Calculated properties

PBEsol gives ordered CsBa₀.₂₅Sr₀.₇₅Bi (space group I-42m, No. 121) (-0.8% equibiaxial strain in (001)) a lowest optical phonon at the zone centre (negative if imaginary) of 26.25 cm⁻¹.

PBEsol gives cubic antiperovskite Ca₃SnO (+1.5% (111) biaxial strain, out-of-plane dimension fixed) a lowest optical phonon at the zone centre (negative if imaginary) of 105.6 cm⁻¹.

r2SCAN predicts that Sc₃RuAg₂ (space group P4/mmm, No. 123) (-1% uniaxial deformation along [001]) has a lowest optical phonon at the zone centre (negative if imaginary) of 76.74 cm⁻¹.

HSE12s predicts that dihafnium silicide (Hf₂Si) (space group I4/mcm, No. 140) has a lowest optical phonon at the zone centre (negative if imaginary) of 106.2 cm⁻¹.